At the DFT-HSE06 level, AgCCa₂Ir (P4/mmm) shows an elastic constant C33 of 424.6 GPa, an elastic constant C44 of 24.02 GPa, a Poisson's ratio (Hill average) of 0.265, a longitudinal speed of sound in a polycrystal of 4.638 km/s, a transverse speed of sound in a polycrystal of 2.625 km/s and an elastic Debye temperature of 317.8 K. At the DFT-PBEsol level, BaSnV2O8 (P-3m1) shows an elastic constant C33 of 98.18 GPa, an elastic constant C44 of 21.37 GPa, a Poisson's ratio (Hill average) of 0.339, a longitudinal speed of sound in a polycrystal of 5.065 km/s, a transverse speed of sound in a polycrystal of 2.497 km/s and an elastic Debye temperature of 329.7 K. According to DFT-PBEsol, Ba₂NbS₂Se₂ (I4/mmm) has an elastic constant C33 of 105.7 GPa, an elastic constant C44 of 17.99 GPa, a Poisson's ratio (Hill average) of 0.292, a longitudinal speed of sound in a polycrystal of 4.448 km/s, a transverse speed of sound in a polycrystal of 2.411 km/s and an elastic Debye temperature of 269.2 K. According to DFT-PBEsol, Cd₂NSnY (P4/mmm) has an elastic constant C33 of 200.7 GPa, an elastic constant C44 of 45.48 GPa, a Drude plasma energy (mean over directions) of 3.932 eV, a Drude plasma energy (in the basal plane) of 4.112 eV, a Drude plasma energy (along c) of 3.545 eV and a resistivity times mean free path, ρλ (mean over directions) of 24.51 10⁻¹⁶ Ω m². At the DFT-PBEsol level, SrAg2GeP (I4mm) shows an elastic constant C33 of 118.2 GPa, an elastic constant C44 of 47.83 GPa, a Drude plasma energy (mean over directions) of 4.339 eV, a Drude plasma energy (in the basal plane) of 4.466 eV, a Drude plasma energy (along c) of 4.073 eV and a resistivity times mean free path, ρλ (mean over directions) of 21.91 10⁻¹⁶ Ω m². According to DFT-PBEsol, Al2SiSe (I-42d) has an elastic constant C33 of 95.08 GPa, an elastic constant C44 of 39.61 GPa, a Poisson's ratio (Hill average) of 0.288, a longitudinal speed of sound in a polycrystal of 6.043 km/s, a transverse speed of sound in a polycrystal of 3.300 km/s and an elastic Debye temperature of 383.6 K. At the DFT-PBEsol level, GaIn₂N₆Sc₃ (P-3m1) shows an elastic constant C33 of 377.9 GPa, an elastic constant C44 of 83.51 GPa, a Poisson's ratio (Hill average) of 0.283, a longitudinal speed of sound in a polycrystal of 7.318 km/s, a transverse speed of sound in a polycrystal of 4.023 km/s and an elastic Debye temperature of 594.6 K. At the DFT-PBEsol level, SrTiF6 (R-3m) shows an elastic constant C33 of 124.7 GPa, an elastic constant C44 of 18.10 GPa, a Poisson's ratio (Hill average) of 0.369, a longitudinal speed of sound in a polycrystal of 4.684 km/s, a transverse speed of sound in a polycrystal of 2.136 km/s and an elastic Debye temperature of 306.1 K. At the DFT-PBEsol level, Li2CaSiSe4 (I-4) shows an elastic constant C33 of 39.69 GPa, an elastic constant C44 of 8.44 GPa, a Poisson's ratio (Hill average) of 0.393, a longitudinal speed of sound in a polycrystal of 3.547 km/s, a transverse speed of sound in a polycrystal of 1.488 km/s and an elastic Debye temperature of 170.2 K. According to DFT-PBEsol, Sr2LiO2Br (R-3m) has an elastic constant C33 of 88.72 GPa, an elastic constant C44 of 12.44 GPa, a Poisson's ratio (Hill average) of 0.339, a longitudinal speed of sound in a polycrystal of 4.482 km/s, a transverse speed of sound in a polycrystal of 2.214 km/s and an elastic Debye temperature of 266.3 K. At the DFT-PBEsol level, Ge₂Ni₂PdTi (P4mm) shows an elastic constant C33 of 265.1 GPa, an elastic constant C44 of 33.75 GPa, a Poisson's ratio (Hill average) of 0.387, a longitudinal speed of sound in a polycrystal of 5.144 km/s, a transverse speed of sound in a polycrystal of 2.209 km/s and an elastic Debye temperature of 311.4 K. At the DFT-HSE06 level, Sc₂SiTe (R-3m) shows an elastic constant C33 of 122.8 GPa, an elastic constant C44 of 55.20 GPa, a Poisson's ratio (Hill average) of 0.241, a longitudinal speed of sound in a polycrystal of 5.473 km/s, a transverse speed of sound in a polycrystal of 3.196 km/s and an elastic Debye temperature of 371.1 K. According to DFT-HSE06, CaNi₂PdZn₂ (P-3m1) has an elastic constant C33 of 87.67 GPa, an elastic constant C44 of 22.87 GPa, a Poisson's ratio (Hill average) of 0.314, a longitudinal speed of sound in a polycrystal of 4.293 km/s, a transverse speed of sound in a polycrystal of 2.237 km/s and an elastic Debye temperature of 294.2 K. According to DFT-PBEsol, BaInPdSn₂ (I4mm) has an elastic constant C33 of 95.22 GPa, an elastic constant C44 of 26.12 GPa, a Drude plasma energy (mean over directions) of 3.938 eV, a Drude plasma energy (in the basal plane) of 3.839 eV, a Drude plasma energy (along c) of 4.130 eV and a resistivity times mean free path, ρλ (mean over directions) of 23.18 10⁻¹⁶ Ω m². According to DFT-PBEsol, Ge4SSeTe2 (R3m) has an elastic constant C33 of 55.85 GPa, an elastic constant C44 of 32.82 GPa, a Poisson's ratio (Hill average) of 0.248, a longitudinal speed of sound in a polycrystal of 3.809 km/s, a transverse speed of sound in a polycrystal of 2.204 km/s and an elastic Debye temperature of 255.1 K. According to DFT-PBEsol, Ba₂F₂MgTe₂ (P-4m2) has an elastic constant C33 of 50.69 GPa, an elastic constant C44 of 25.69 GPa, a Poisson's ratio (Hill average) of 0.286, a longitudinal speed of sound in a polycrystal of 3.695 km/s, a transverse speed of sound in a polycrystal of 2.022 km/s and an elastic Debye temperature of 222.6 K. At the DFT-PBEsol level, NiAgIn4 (P4/mmm) shows an elastic constant C33 of 99.39 GPa, an elastic constant C44 of 28.96 GPa, a Drude plasma energy (mean over directions) of 6.939 eV, a Drude plasma energy (in the basal plane) of 7.210 eV, a Drude plasma energy (along c) of 6.362 eV and a resistivity times mean free path, ρλ (mean over directions) of 10.87 10⁻¹⁶ Ω m². At the DFT-PBEsol level, Ti4NiCu (P4/mmm) shows an elastic constant C33 of 172.9 GPa, an elastic constant C44 of 88.96 GPa, a Poisson's ratio (Hill average) of 0.315, a longitudinal speed of sound in a polycrystal of 6.142 km/s, a transverse speed of sound in a polycrystal of 3.192 km/s and an elastic Debye temperature of 436.3 K. At the DFT-PBEsol level, TaTiSiC3 (P3m1) shows an elastic constant C33 of 361.8 GPa, an elastic constant C44 of 29.23 GPa, a Poisson's ratio (Hill average) of 0.356, a longitudinal speed of sound in a polycrystal of 6.538 km/s, a transverse speed of sound in a polycrystal of 3.093 km/s and an elastic Debye temperature of 447.5 K. At the DFT-PBEsol level, CaNRhSi (P4/nmm) shows an elastic constant C33 of 249.0 GPa, an elastic constant C44 of 67.93 GPa, a Poisson's ratio (Hill average) of 0.293, a longitudinal speed of sound in a polycrystal of 6.443 km/s, a transverse speed of sound in a polycrystal of 3.483 km/s and an elastic Debye temperature of 465.1 K. According to DFT-r2SCAN, N₆Sc₅Y (P-3m1) has an elastic constant C33 of 428.8 GPa, an elastic constant C44 of 153.0 GPa, a Poisson's ratio (Hill average) of 0.193, a longitudinal speed of sound in a polycrystal of 9.467 km/s, a transverse speed of sound in a polycrystal of 5.839 km/s and an elastic Debye temperature of 837.9 K. At the HSE06+D3(BJ) level, VTaCSe2 (P3m1) shows an elastic constant C33 of 127.6 GPa, an elastic constant C44 of 48.35 GPa and a Poisson's ratio (Hill average) of 0.184. At the DFT-PBEsol level, hafnium germanate (I4₁/amd) shows an elastic constant C33 of 463.9 GPa, an elastic constant C44 of 92.22 GPa, a highest zone-centre vibration of the computed cell of 896.9 cm⁻¹, a Poisson's ratio (Hill average) of 0.315, a longitudinal speed of sound in a polycrystal of 6.686 km/s and a transverse speed of sound in a polycrystal of 3.475 km/s. At the DFT-PBEsol level, Li₂Ni₃Si (R-3m) shows an elastic constant C33 of 237.0 GPa, an elastic constant C44 of 63.24 GPa, a Poisson's ratio (Hill average) of 0.269, a longitudinal speed of sound in a polycrystal of 6.466 km/s, a transverse speed of sound in a polycrystal of 3.637 km/s and an elastic Debye temperature of 526.2 K. At the DFT-PBEsol level, BiS₄Sb₃Sc₄ (I4mm) shows an elastic constant C33 of 109.1 GPa, an elastic constant C44 of 24.10 GPa, a Poisson's ratio (Hill average) of 0.245, a longitudinal speed of sound in a polycrystal of 4.575 km/s, a transverse speed of sound in a polycrystal of 2.659 km/s and an elastic Debye temperature of 313.2 K. According to DFT-PBEsol, Mg₃ScY₂ (P4/mmm) has an elastic constant C33 of 56.77 GPa, an elastic constant C44 of 43.55 GPa and a Poisson's ratio (Hill average) of 0.289. At the DFT-PBEsol level, Cl₆RbSrTl (P312) shows an elastic constant C33 of 10.44 GPa, an elastic constant C44 of 5.60 GPa, a Poisson's ratio (Hill average) of 0.337, a longitudinal speed of sound in a polycrystal of 2.392 km/s, a transverse speed of sound in a polycrystal of 1.185 km/s and an elastic Debye temperature of 121.6 K. According to DFT-PBEsol, rubidium azide (R-3m) has an elastic constant C33 of 39.14 GPa, an elastic constant C44 of 2.80 GPa, a Poisson's ratio (Hill average) of 0.383, a longitudinal speed of sound in a polycrystal of 3.032 km/s, a transverse speed of sound in a polycrystal of 1.322 km/s and an elastic Debye temperature of 156.0 K. At the DFT-HSE06 level, Nb₆PdTa (I4/mmm) shows an elastic constant C33 of 274.9 GPa, an elastic constant C44 of 51.67 GPa, a Poisson's ratio (Hill average) of 0.357, a longitudinal speed of sound in a polycrystal of 5.204 km/s, a transverse speed of sound in a polycrystal of 2.456 km/s and an elastic Debye temperature of 317.2 K. At the DFT-PBEsol level, Al₂InP₂Sb (P3m1) shows an elastic constant C33 of 127.3 GPa, an elastic constant C44 of 22.74 GPa, a Poisson's ratio (Hill average) of 0.319, a Vickers hardness (empirical estimate) of 3.885 GPa, a longitudinal speed of sound in a polycrystal of 4.925 km/s and a transverse speed of sound in a polycrystal of 2.541 km/s. At the DFT-PBEsol level, Cd₂SiTe₄ (I-42m) shows an elastic constant C33 of 32.06 GPa, an elastic constant C44 of 18.94 GPa, a Poisson's ratio (Hill average) of 0.295, a longitudinal speed of sound in a polycrystal of 2.765 km/s, a transverse speed of sound in a polycrystal of 1.490 km/s and an elastic Debye temperature of 154.0 K. At the DFT-PBEsol level, CaMg2P2 (P-3m1) shows an elastic constant C33 of 98.98 GPa, an elastic constant C44 of 48.85 GPa, a Poisson's ratio (Hill average) of 0.208, a longitudinal speed of sound in a polycrystal of 7.058 km/s, a transverse speed of sound in a polycrystal of 4.284 km/s and an elastic Debye temperature of 510.0 K.